Simulation summary

Calculations on gas-phase Ir(acac)(cod) + H2O2 → Ir(OOH)(cod) + Hacac (Hacac: acetylacetone (enol), acac: acetylacetonate, cod: 1,5-cyclooctadiene) with transition-state theory with Eckart tunneling on ωB97M-V//ωB97X-D3(BJ) (remark: this method missed its lab check on rates; in ωB97M-V at 300 °C it's limited by the products' separation, so only an upper bound; a species has a lower, rearranged form; a species is a high-lying singlet, not what would really form) yield a log10 of the reaction probability per collision (100 °C, high-pressure limit) of -14.4, a log10 of the reaction probability per collision (200 °C, high-pressure limit) of -11.1, a log10 of the reaction probability per collision (300 °C, high-pressure limit) of -9.2 and a log10 of the reaction probability per collision (400 °C, high-pressure limit) of -8.4. Calculations on the surface reaction Rh(CH2CHCH2)(CO)2* → Rh(CH2CCH2)(CO)2* + H* over MnP-structured RhSi(011), Si-terminated, axes b < a < c, with a preadsorbed Cl density of 7.6 per nm² (slab cell with a surface area of 1.58 nm²) with r2SCAN+rVV10//rev-vdW-DF2 (remark: the same calculation in rev-vdW-DF2 missed its lab check on clean surfaces' barriers; the layer rearranges into a higher form than its reference, and a lower one may exist; the barrier may be too low, as DFT didn't follow the whole path) yield an activation barrier from the adsorbed reactant of 1.11 eV, an energy of the transition state relative to the gas-phase reactant of -0.36 eV and an energy of the transition state less that on the clean surface, both relative to the gas of 0.82 eV. Calculations on Si2Cl6 on F-functionalized α-cristobalite SiO2(101) (4.9 F per nm²) (non-dissociative adsorption, θ = 0.61 nm⁻²) with HSE06-D3//r2SCAN+rVV10 (remark: not checked against measurements) yield an adsorption energy (negative if bound) of -0.57 eV. With HSE06 hybrid DFT, we obtain for a B–Ga defect pair (BC–GaSi) in 4H-silicon carbide (ground-state configuration in each charge state) (remark: not checked against measurements) a relaxation volume (charge 0) of 9.0 Å³, a slope of the formation energy with tensile biaxial strain in the (001) plane (charge 0) of -185 meV/%, a slope of the formation energy with tensile strain under uniaxial stress along [100] (charge 0, minimum over orientations) of -147 meV/% and a slope of the formation energy with tensile strain under uniaxial stress along [100] (charge 0, maximum over orientations) of -36 meV/%.